First-principles data

RbCuInCl6 [C2, monoclinic] / r2SCAN+rVV10 / formation energy: -1.43 eV/atom
Hf4GeSiC2 [P-6m2, hexagonal] / r2SCAN meta-GGA / resistivity times mean free path along worst axis: 15.6 ×10⁻¹⁶ Ω m²